First-principles data

At the r2SCAN meta-GGA level, the point defect Rh(Al) in alpha-Al₂O₃ (ground-state structure at each charge state q) (remark: not checked against measurements) shows a relaxation volume (charge -1, Fermi level at the valence band top) of 9.6 Å³ and a relaxation volume (charge -1, Fermi level at the conduction band bottom) of 1.6 Å³.
According to r2SCAN meta-GGA, interstitial He in zinc-blende SiGe (F-43m) (an ordered alloy, in the lowest form on its migration path) (remark: a rival form or path lies close; not checked against measurements) has a relaxation volume (charge 0) of 4.4 Å³.